First-principles data

Calculations on the (11-20) surface of GaAlNAs (space group P3m1) (5.4 Å film) with GGA-PBEsol yield a surface energy per unit area of 0.47 J/m².
Calculations on the (11-20) surface plane of HgSnN2 (mercury tin nitride) (space group P3m1) (7.1 Å slab) with PET-OMat-S (machine-learned potential) yield a surface energy per unit area of 0.66 J/m².
With GGA-PBEsol, we obtain for the (100) surface plane of CaCoNiP2 (calcium cobalt nickel phosphide) (space group I-4m2) (3.8 Å slab) a surface energy per unit area of 1.39 J/m².
Calculations on IrCoGeSi(100) surface (space group P21) (9.2 Å slab) with optB88-vdW (remark: doubtful: it includes the strain energy of another functional's geometry) yield a surface energy per unit area of 1.63 J/m².
Calculations on the (010) surface plane of HfZr2TiO8 (hafnium zirconium titanium oxide) (space group Cmmm) (6.8 Å slab) with GGA-PBE yield a surface energy per unit area of 0.53 J/m².
With LDA, we obtain for the (110) surface of B2 MgSc (space group Pm-3m) (15.1 Å film) (remark: doubtful: it includes the strain energy of another functional's geometry) a surface energy per unit area of 1.17 J/m².
With GGA-PBEsol, we obtain for the (11-20) surface plane of AgCuCl2 (silver copper chloride) (space group P3m1) (7.9 Å slab) (remark: doubtful: it includes the strain energy of another functional's geometry) a surface energy per unit area of 0.05 J/m².
Calculations on the (001) surface plane of Ni2Ge (dinickel germanide) (space group Pnma) (3.6 Å slab) with LDA (remark: doubtful: it includes the strain energy of another functional's geometry) yield a surface energy per unit area of 2.30 J/m².
Calculations on CuPt-ordered GaAlAs2(11-20) surface (4.0 Å slab) with revPBE+D3(BJ) (remark: doubtful: it includes the strain energy of another functional's geometry) yield a surface energy per unit area of 0.91 J/m².
With GGA-PBE, we obtain for the (110) surface plane of In-Sn compound In3Sn2 (space group C2/m) (4.6 Å slab) a surface energy per unit area of 0.39 J/m².
Calculations on α-copper indium selenide(110) surface (6.1 Å slab) with PET-OMat-S (machine-learned potential) yield a surface energy per unit area of 0.31 J/m².
Calculations on the (11-20) surface of ZnGePAs (space group R3m) (7.8 Å film) with LDA (remark: doubtful: it includes the strain energy of another functional's geometry) yield a surface energy per unit area of 0.81 J/m².
With PET-OMat-S (machine-learned potential), we obtain for the (11-20) surface plane of Ni-Pd compound NiPd (space group R-3m) (5.3 Å slab) a surface energy per unit area of 1.77 J/m².
Calculations on AlHfN2F(11-20) surface (space group P-6m2) (6.6 Å slab) with optB88-vdW (remark: doubtful: it includes the strain energy of another functional's geometry) yield a surface energy per unit area of 1.19 J/m².
With r²SCAN, we obtain for the (11-20) surface plane of ScInN2 (scandium indium nitride) (space group R-3m) (8.2 Å slab) a surface energy per unit area of 2.34 J/m².
Calculations on the (11-20) surface of InAlSbAs (space group P3m1) (19.7 Å film) with GGA-PBE yield a surface energy per unit area of 0.42 J/m².
Calculations on scandium orthoaluminate perovskite(001) surface (space group Pnma) (7.4 Å slab) with GGA-PBE (remark: doubtful: it includes the strain energy of another functional's geometry) yield a surface energy per unit area of 1.58 J/m².
With vdW-DF-cx, we obtain for marcasite iron ditelluride(001) surface (9.7 Å slab) (remark: doubtful: it includes the strain energy of another functional's geometry) a surface energy per unit area of 1.33 J/m².
With revPBE, we obtain for the (100) surface of YSc4N5 (space group C2/m) (18.8 Å film) (remark: doubtful: it includes the strain energy of another functional's geometry) a surface energy per unit area of 2.79 J/m².
In experiments on SiO2 (quartz, P3121), the mean surface energy is 0.78 J/m² (powder). With Vashishta (force field), we obtain for α-quartz silicon dioxide(0001) surface (space group P3221) (5.5 Å slab) a surface energy per unit area of 0.36 J/m².
With GGA-PBEsol, we obtain for the (100) surface of SrYCoO4 (space group I4mm) (3.7 Å film) a surface energy per unit area of 0.98 J/m².
Calculations on the (001) surface plane of In-Ga-Bi compound InGaBi2 (space group P-4m2) (19.2 Å slab) with WC (remark: doubtful: it includes the strain energy of another functional's geometry) yield a surface energy per unit area of 0.33 J/m².
With GGA-PBEsol, we obtain for the (010) surface of CuAl3 (space group C2/m) (5.6 Å film) a surface energy per unit area of 1.16 J/m².
With GGA-PBE, we obtain for the (10-10) surface plane of Mo2N (dimolybdenum nitride) (space group P63/mmc) (5.0 Å slab) a surface energy per unit area of 2.52 J/m².
With GGA-PBEsol, we obtain for the (100) surface plane of ZrCuSi2 (zirconium copper silicide) (space group P4/nmm) (5.5 Å slab) a surface energy per unit area of 2.14 J/m².
Calculations on the (110) surface plane of Li2VO2F (lithium vanadium oxyfluoride) (space group C2/m) (7.9 Å slab) with r²SCAN yield a surface energy per unit area of 1.16 J/m².
With PW91, we obtain for the (11-20) surface plane of CdHgS2 (cadmium mercury sulfide) (space group P3m1) (8.3 Å slab) (remark: doubtful: it includes the strain energy of another functional's geometry) a surface energy per unit area of 0.22 J/m².
With LDA, we obtain for Pb3SSeTe(110) surface (space group I4mm) (9.3 Å slab) (remark: doubtful: it includes the strain energy of another functional's geometry) a surface energy per unit area of 0.31 J/m².
With LDA, we obtain for Al2AsSb(010) surface (space group Cm) (5.3 Å slab) (remark: doubtful: it includes the strain energy of another functional's geometry) a surface energy per unit area of 0.47 J/m².
With EAM (force field), we obtain for L10 AuCu(110) surface (6.2 Å slab) a surface energy per unit area of 1.41 J/m².
Calculations on the (11-20) surface plane of YScAl2N4 (yttrium scandium aluminum nitride) (space group R-3m) (7.8 Å slab) with MACE-MPA-0+D3(BJ) (machine-learned potential) yield a surface energy per unit area of 2.55 J/m².
With GGA-PBEsol, we obtain for the (100) surface of TiNiGe2 (space group Pmn21) (7.7 Å film) a surface energy per unit area of 1.31 J/m².